Calculated properties

Formula, Symmetry, Theory, Result
NaLi2AsSe4, I-42m, r2SCAN+rVV10, magnitude of e²qQ/h at the Li site 0.123 MHz; highest zero-field quadrupole resonance frequency of the Li nuclei 0.061 MHz; Vzz(As) 0.24 ×10²¹ V/m²; asymmetry parameter η of the As EFG tensor 0.00; magnitude of e²qQ/h at the As site 1.78 MHz; highest zero-field quadrupole resonance frequency of the As nuclei 0.892 MHz
AlCd2NaO4, No. 121, DFT (r2SCAN), magnitude of e²qQ/h at the O site 2.45 MHz; highest zero-field quadrupole resonance frequency of the O nuclei 0.704 MHz
Ru2HfIn, P4/mmm, DFT (r2SCAN), magnitude of e²qQ/h at the Hf site 415 MHz; highest zero-field quadrupole resonance frequency of the Hf nuclei 88.8 MHz; Vzz(In) -3.20 ×10²¹ V/m²; asymmetry parameter η of the In EFG tensor 0.00; magnitude of e²qQ/h at the In site 59.7 MHz; highest zero-field quadrupole resonance frequency of the In nuclei 9.94 MHz
AgCrRb2H6, No. 164, DFT (r2SCAN), magnitude of e²qQ/h at the H site 0.038 MHz; highest zero-field quadrupole resonance frequency of the H nuclei 0.030 MHz